Relaxed structures from a DFT study of an O vacancy near the interface of orthorhombic Hf0.5Zr0.5O2(100) on amorphous Al2O3

They can include metastable forms and reference structures, such as a clean host or a free molecule. Learned potentials proposed many of the starting structures, and made any amorphous part.

A periodic cell (Al108Hf50O361Zr50, charge +2), relaxed in HSE06:
569
Lattice="11.3553 11.343 0 -11.2586 11.343 0 0 0 24.4208" pbc="T T T"
O -7.69 8.171 0.117
O 3.622 8.175 0.112
O -3.779 8.674 0.099
O 7.529 8.677 0.101
O -6.823 10.772 0.096
O 4.484 10.773 0.087
O -5.045 12.934 0.107
O 6.256 12.934 0.104
O -4.147 15.307 0.075
O 7.157 15.307 0.069
O 1.393 3.392 0.181
O -2.677 6.106 0.169
O 1.441 14.731 0.179
O -6.556 15.834 0.232
O 4.747 15.83 0.228
O -2.628 17.446 0.174
O -1.234 10.073 0.384
O 10.071 10.076 0.389
O -0.171 6.456 0.515
O -9.502 10.99 0.521
O 1.803 10.986 0.52
O -2.301 13.524 0.471
O 9 13.523 0.466
O -0.122 17.803 0.52
Zr -4.896 11.103 0.94
Zr 6.408 11.105 0.94
Zr 4.146 6.38 1.05
Zr 4.195 17.721 1.047
Zr -2.439 4.254 1.145
Zr -9.347 12.977 1.139
Zr 1.961 12.972 1.135
Zr -0.207 8.313 1.216
Zr -2.389 15.594 1.152
Zr -0.161 19.659 1.228
Hf 1.077 5.064 1.417
Hf 1.126 16.406 1.417
Hf -3.756 7.215 1.495
Hf -8.064 9.73 1.459
Hf 3.242 9.731 1.454
Hf -1.393 11.961 1.544
Hf 9.911 11.963 1.546
Hf -5.718 14.383 1.465
Hf 5.588 14.384 1.463
Hf -3.708 18.556 1.5
O -7.481 13.169 1.815
O 3.825 13.167 1.812
O -3.153 10.96 1.962
O 8.151 10.96 1.961
O -0.661 4.047 2.076
O 1.532 8.609 2.068
O -0.611 15.394 2.081
O 1.578 19.96 2.078
O -5.384 6.194 2.233
O 5.923 6.193 2.241
O -1.858 7.929 2.416
O -1.814 19.272 2.417
O 0.408 1.147 2.491
O 2.796 5.648 2.52
O -6.227 10.221 2.467
O 5.079 10.222 2.463
O 0.459 12.492 2.488
O 2.842 16.994 2.521
O -3.953 14.76 2.568
O 7.351 14.763 2.567
O -7.458 8.01 2.736
O 3.849 8.009 2.738
O -5.206 12.564 2.713
O 6.101 12.565 2.709
O 1.622 3.406 2.795
O -2.943 5.675 2.793
O 1.67 14.751 2.795
O -2.895 17.018 2.8
O -0.756 10.301 2.87
O -0.712 21.643 2.875
O 0.379 6.415 3.097
O -4.21 8.555 3.096
O 7.094 8.556 3.096
O -8.664 10.957 3.116
O 2.644 10.957 3.112
O 0.426 17.764 3.099
O -1.864 13.127 3.202
O 9.439 13.129 3.201
O -6.378 15.301 3.216
O 4.927 15.303 3.213
Zr -2.517 9.661 3.695
Zr 8.785 9.66 3.697
Zr -6.916 11.982 3.719
Zr 4.39 11.986 3.714
Zr -0.166 2.897 3.774
Zr 2.105 7.433 3.779
Zr -0.114 14.238 3.774
Zr 2.156 18.779 3.782
Zr -4.72 5.137 3.852
Zr -4.67 16.474 3.857
Hf 3.072 4.089 4.108
Hf -1.426 6.38 4.067
Hf -5.982 8.658 4.079
Hf 5.324 8.655 4.08
Hf -10.508 10.902 4.098
Hf 0.801 10.902 4.093
Hf -3.699 13.189 4.07
Hf 7.603 13.196 4.07
Hf 3.12 15.436 4.108
Hf -1.374 17.718 4.072
O -3.568 11.123 4.636
O 7.735 11.127 4.634
O -8.062 13.375 4.641
O 3.242 13.376 4.636
O -1.288 4.352 4.67
O -5.856 6.626 4.702
O 5.466 6.626 4.716
O 0.961 8.871 4.654
O -1.236 15.691 4.674
O 1.005 20.213 4.661
O 0.153 1.29 5.128
O 2.42 5.833 5.118
O -2.084 8.113 5.086
O -6.612 10.398 5.12
O 4.697 10.397 5.117
O 0.209 12.632 5.124
O 2.465 17.179 5.123
O -2.039 19.451 5.082
O -4.315 14.88 5.181
O 6.987 14.89 5.183
O 1.319 3.554 5.412
O -3.208 5.842 5.376
O -7.751 8.135 5.386
O 3.565 8.128 5.392
O -0.917 10.378 5.445
O -5.442 12.642 5.381
O 5.858 12.651 5.372
O 1.367 14.899 5.417
O -3.158 17.176 5.388
O 10.389 10.376 5.454
O -0.17 6.591 5.807
O -4.674 8.871 5.798
O 6.635 8.873 5.798
O -9.207 11.104 5.835
O 2.104 11.1 5.833
O -2.398 13.386 5.822
O 8.9 13.389 5.82
O -6.9 15.655 5.841
O 4.396 15.658 5.84
O -0.121 17.929 5.817
Zr -2.562 4.098 6.399
Zr 4.229 6.367 6.398
Zr -0.293 8.641 6.395
Zr -4.79 10.901 6.384
Zr 6.508 10.911 6.375
Zr -9.305 13.135 6.399
Zr 2.005 13.135 6.397
Zr -2.503 15.426 6.402
Zr 4.279 17.72 6.396
Zr -0.247 19.98 6.398
Hf 0.964 5.157 6.708
Hf -3.538 7.434 6.706
Hf -8.045 9.71 6.74
Hf 3.263 9.706 6.738
Hf -1.272 11.965 6.72
Hf 10.028 11.971 6.719
Hf -5.762 14.218 6.732
Hf 5.536 14.231 6.733
Hf 1.021 16.495 6.718
Hf -3.498 18.773 6.697
O -0.729 4.014 7.309
O -5.228 6.287 7.253
O 6.071 6.289 7.281
O 1.542 8.604 7.307
O -2.99 10.848 7.324
O 8.31 10.84 7.315
O -7.479 13.084 7.319
O 3.829 13.074 7.313
O -0.678 15.366 7.328
O 1.576 19.967 7.33
O 0.455 1.12 7.74
O 2.728 5.675 7.697
O 0.508 12.47 7.731
O -4 14.765 7.749
O 2.781 17.037 7.709
O -1.74 19.3 7.745
O -1.778 7.968 7.761
O -6.258 10.224 7.801
O 5.054 10.213 7.802
O 7.302 14.774 7.751
O 1.608 3.401 8.05
O -2.857 5.686 7.985
O -7.401 7.975 8
O 3.909 7.958 8.03
O -0.657 10.214 8.036
O -5.114 12.51 8.047
O 6.186 12.509 8.03
O -2.813 17.018 7.994
O 1.666 14.75 8.063
O -0.627 21.556 8.058
O 0.394 6.308 8.456
O -4.136 8.535 8.454
O 7.172 8.536 8.457
O -8.615 10.825 8.517
O 2.701 10.824 8.504
O -1.843 13.137 8.484
O 9.452 13.149 8.469
O 4.95 15.345 8.488
O -6.35 15.353 8.492
O 0.446 17.662 8.467
Zr -0.209 2.893 9.027
Zr -4.689 5.19 9.001
Zr 2.117 7.392 9.002
Zr -6.858 11.933 9.046
Zr 4.437 11.939 9.04
Zr -0.133 14.211 9.047
Zr -4.635 16.495 8.993
Zr 2.2 18.736 8.999
Zr -2.456 9.723 9.079
Zr 8.825 9.728 9.064
Hf 3.099 4.007 9.339
Hf -1.422 6.412 9.346
Hf -10.483 10.819 9.297
Hf 0.83 10.818 9.291
Hf -1.359 17.722 9.308
Hf -5.917 8.594 9.407
Hf 5.386 8.591 9.4
Hf -3.641 13.195 9.411
Hf 7.636 13.245 9.377
Hf 3.157 15.358 9.376
O -5.945 6.555 9.832
O 5.463 6.567 9.914
O 0.96 8.822 9.932
O -1.21 4.4 10.016
O -3.577 11.184 9.989
O 7.758 11.225 9.964
O -8.039 13.328 9.951
O 3.265 13.325 9.957
O -1.14 15.728 10.028
O 0.975 20.142 9.961
O 2.542 5.75 10.222
O 2.492 17.089 10.241
O 0.175 1.208 10.303
O 0.266 12.537 10.297
O -4.19 14.944 10.331
O 7.083 14.973 10.325
O -2.001 8.132 10.417
O -1.936 19.455 10.377
O -3.242 5.918 10.535
O 4.776 10.334 10.528
O -6.568 10.354 10.524
O -3.159 17.218 10.537
O -0.983 10.44 10.631
O 1.32 3.499 10.704
O -7.797 8.086 10.668
O 3.558 8.061 10.687
O 10.343 10.421 10.672
O -5.507 12.706 10.735
O 5.808 12.719 10.708
O 1.365 14.829 10.733
O -4.528 8.915 11.007
O 6.877 8.952 11.012
O 8.949 13.438 11.121
O -0.169 6.629 11.171
O -9.236 10.932 11.215
O 2.148 10.931 11.198
O -2.346 13.384 11.175
O 4.404 15.592 11.248
O -6.843 15.603 11.265
O -0.207 17.981 11.262
Zr -9.367 12.917 11.51
Zr 1.927 12.91 11.528
Zr -2.709 4.202 11.641
Zr 4.091 6.267 11.636
Zr -0.245 8.762 11.649
Zr 4.13 17.641 11.64
Zr -0.201 20.062 11.615
Zr -4.784 10.872 11.708
Zr 6.565 10.903 11.668
Zr -2.619 15.474 11.657
Hf -3.374 18.715 11.83
Hf 0.75 5.037 11.888
Hf 0.821 16.39 11.902
Hf -3.444 7.437 11.964
Hf 10.07 12.075 12.045
Hf -7.915 9.563 12.132
Hf 3.391 9.553 12.102
Hf -1.236 11.948 12.185
Hf 5.344 14.073 12.246
O -5.426 6.863 12.338
Hf -5.933 14.062 12.259
O 5.975 7.008 12.43
O -0.885 4.12 12.67
O 2.324 5.92 12.694
O -2.855 10.683 12.713
O 8.46 10.848 12.662
O -0.839 15.478 12.694
O 2.343 17.336 12.712
O 1.515 8.545 12.779
O -7.852 13.305 12.773
O 3.439 13.327 12.786
O 1.469 19.938 12.837
O 0.401 1.633 12.904
O 0.442 13.003 12.927
O -4.147 14.745 12.987
O 7.144 14.69 12.951
O -3.031 5.711 13.094
O -1.635 8.083 13.123
O -0.161 10.362 13.105
O -2.988 17.123 13.116
O 5.273 9.661 13.239
O -6.117 9.826 13.19
O 6.086 12.201 13.201
O -5.129 12.268 13.227
O -1.948 19.559 13.235
O -0.342 21.678 13.291
O -7.517 7.737 13.414
O 3.745 7.644 13.468
O -3.935 8.272 13.822
O -1.852 1.96 13.869
Al -0.334 2.971 13.948
O 1.349 3.871 13.882
Al 5.425 7.721 13.939
Al -5.692 7.806 13.896
O -8.463 10.445 13.918
O 2.92 10.423 13.896
O -1.815 13.29 13.911
O 1.391 15.263 13.884
Al 2.046 7.127 14.045
Al 9.258 9.918 14.011
Al -0.289 14.321 13.964
Al -2.639 9.505 14.086
O 4.434 15.15 14.141
Al 2.141 18.526 14.067
Al 2.859 2.888 14.193
Al 1.23 9.909 14.192
Al 2.902 14.271 14.196
O -6.857 15.101 14.158
Al 8.003 14.065 14.337
Al 1.232 21.244 14.261
Al -3.329 14.023 14.362
O 0.296 6.353 14.465
O 0.268 17.767 14.494
Al -1.14 7.353 14.738
Al -3.638 5.725 14.758
O 5.886 6.047 14.78
O -5.394 6.079 14.786
Al 6.542 11.588 14.79
Al -3.616 16.984 14.762
Al -1.202 18.722 14.767
Al -4.865 11.653 14.856
Al 4.293 9.947 14.982
Al -7.116 9.951 15.034
Al 4.432 5.12 15.231
O 7.93 10.453 15.162
Al 4.495 16.528 15.203
O 2.733 5.779 15.337
O 1.57 8.412 15.282
O -3.536 10.533 15.269
O 2.775 17.173 15.318
O 1.69 19.767 15.325
O -3.193 4.118 15.406
Al 0.957 4.938 15.414
O -1.272 9.049 15.388
O 7.148 13.066 15.44
O -3.124 15.434 15.423
Al 0.985 16.349 15.403
O -1.076 20.387 15.45
O -6.056 8.521 15.495
O 5.469 8.527 15.477
O -4.25 13.13 15.504
O 2.31 13.483 15.549
O -0.499 3.838 15.594
O 0.799 10.959 15.63
O -8.986 13.496 15.576
O -0.444 15.204 15.601
O -2.401 6.601 15.721
O -10.51 10.985 15.679
O -2.491 18.003 15.711
O -6.26 11.329 15.81
O 5.162 11.276 15.795
O 3.32 9.864 16.481
Al 1.667 12.259 16.51
O -8.061 9.942 16.567
Al -0.28 9.948 16.577
Al -9.623 12.281 16.552
Al -1.933 3.941 16.679
Al -1.864 15.265 16.695
Al -0.163 21.303 16.677
Al 2.226 8.627 16.935
Al 8.261 10.251 16.917
O 4.466 16.232 16.948
O 4.419 4.872 16.977
Al -5.198 8.135 17.005
Al -3.093 10.277 16.961
Al 2.305 19.964 16.989
Al 6.155 8.122 17.06
Al 7.391 13.288 17.147
O 1.157 5.221 17.23
Al -3.923 13.308 17.199
O 1.216 16.584 17.224
O -2.224 2.288 17.318
O -3.46 8.606 17.323
O -2.173 13.623 17.323
O -4.664 6.438 17.417
O 7.874 8.609 17.367
O -1.489 10.862 17.433
O 9.833 10.862 17.447
Al 2.902 5.645 17.519
Al -6.966 11.016 17.512
Al 4.363 10.975 17.471
Al 2.964 16.986 17.528
O -4.622 17.771 17.456
Al -2.753 6.867 17.666
O -3.965 11.612 17.745
O 7.359 11.58 17.689
Al -2.707 18.205 17.712
O 0.438 1.347 17.804
O 3.099 7.366 17.761
O 0.741 9.167 17.801
O 2.829 11.928 17.811
O 0.493 12.69 17.775
O 6.494 14.552 17.774
O 3.173 18.702 17.798
O -5.954 9.418 17.939
O 5.349 9.395 17.943
O -8.466 12.012 17.868
O -4.803 14.564 17.866
Al -5.343 16.179 17.937
Al 5.981 16.175 17.887
O 0.831 20.502 17.875
O -2.291 5.07 17.983
O -2.226 16.415 17.976
O -0.98 7.164 18.243
Al -1.172 12.47 18.29
Al 10.122 12.484 18.302
O -0.922 18.504 18.256
Al 0.195 5.857 18.59
Al 0.255 17.194 18.595
O -6.193 11.658 19.01
O 5.124 11.66 18.962
Al -9.623 12.428 19.201
Al 1.695 12.405 19.16
O 3.109 5.341 19.325
Al 0.048 8.338 19.295
O 3.163 16.669 19.328
Al 0.109 19.663 19.337
Al 6.945 11.445 19.412
O 1.216 6.998 19.471
Al -4.371 11.45 19.457
O 1.272 18.321 19.496
Al -6.292 9.199 19.625
Al 5.011 9.199 19.631
O -3.32 6.789 19.715
O 1.739 14.166 19.746
O 5.917 16.245 19.654
O -5.407 16.258 19.699
O -3.264 18.127 19.721
O -1.099 2.142 19.811
O 1.684 2.844 19.767
O -0.452 4.75 19.791
Al 3.055 7.239 19.774
O 3.234 9.182 19.849
O -1.048 13.47 19.8
O -0.395 16.077 19.789
Al 3.117 18.573 19.789
O -6.301 7.46 19.875
O 5.007 7.462 19.873
O -8.068 9.187 19.863
O -2.434 11.533 19.944
O 8.881 11.542 19.917
Al -2.262 5.136 19.963
O -10.775 11.174 20.007
O 0.533 11.174 19.983
Al -2.2 16.47 19.978
O -1.472 8.895 20.14
O -1.419 20.235 20.154
O -3.196 3.707 20.318
Al 3.061 3.875 20.27
Al -4.993 6.424 20.334
O 6.425 10.035 20.345
O 6.881 12.963 20.326
O 4.509 14.16 20.348
O -3.14 15.045 20.317
Al 3.109 15.202 20.263
Al 0.096 3.223 20.432
Al 6.316 6.436 20.354
O -4.884 10.025 20.362
Al 4.499 12.404 20.424
O -4.425 12.964 20.367
O -6.803 14.167 20.362
Al 0.154 14.543 20.421
O -8.5 11.875 20.521
O 2.824 11.862 20.476
Al -6.827 12.413 20.456
Al -4.978 14.706 20.513
Al 6.326 14.708 20.507
Al -2.645 13.328 20.638
Al 8.655 13.336 20.63
Al 2.062 10.227 20.744
Al -1.048 10.578 20.663
Al 10.254 10.582 20.666
Al -9.245 10.226 20.759
O 0.826 8.934 20.97
O 0.881 20.267 20.988
Al -2.4 7.691 21.143
Al -2.345 19.034 21.161
O -1.991 5.992 21.574
O -1.935 17.331 21.579
O 3.035 7.172 21.809
O 3.09 18.505 21.813
O 2.563 15.629 21.946
O 2.517 4.296 21.954
O -3.565 8.7 22.035
O 7.74 8.71 22.033
O -6.265 11.635 21.972
O 5.049 11.636 21.952
O 0.222 2.772 22.139
O -4.893 6.236 22.075
Al -4.996 10.297 22.115
Al 6.321 10.299 22.102
O 0.273 14.107 22.133
O -4.83 17.592 22.09
O 6.297 14.843 22.308
O -5.003 14.853 22.314
O 0.467 6.354 22.448
Al 0.269 8.111 22.409
O -8.525 10.087 22.43
O 2.785 10.097 22.416
O -1.027 10.563 22.413
O 10.272 10.564 22.416
O -2.51 13.401 22.403
O 8.791 13.396 22.397
Al 0.318 19.45 22.425
O 5.297 8.891 22.542
O 0.517 17.694 22.456
O -6.01 8.885 22.553
Al 2.176 17.238 22.65
Al 2.126 5.904 22.653
Al -7.71 8.546 22.808
Al 3.594 8.553 22.804
Al 1.796 2.982 22.933
O -1.44 7.984 22.904
Al 1.843 14.32 22.931
O -1.396 19.326 22.906
Al -4.716 7.768 23.103
Al 6.59 7.78 23.113
Al -7.625 11.478 23.113
Al 3.693 11.482 23.099
Al -1.248 6 23.295
Al -1.196 17.34 23.305
Al -1.121 2.47 23.416
Al -2.468 9.572 23.407
Al 8.838 9.579 23.411
O -3.887 10.862 23.396
O 7.419 10.865 23.393
O -8.53 12.941 23.404
O 2.778 12.936 23.395
Al -3.931 13.831 23.43
Al -1.067 13.813 23.418
Al 7.374 13.828 23.43
Al -5.195 16.319 23.42
Al 6.106 16.314 23.412
O -1.275 4.223 23.784
O 0.808 8.94 23.831
Al 0.233 10.676 23.821
O -1.219 15.565 23.791
O 0.85 20.285 23.844
Al 0.279 22.021 23.827
O -0.179 1.095 24.239
O -0.127 12.436 24.238
O -5.383 6.677 24.332
O 5.925 6.685 24.341
O 2.423 5.83 24.38
O 2.472 17.166 24.377
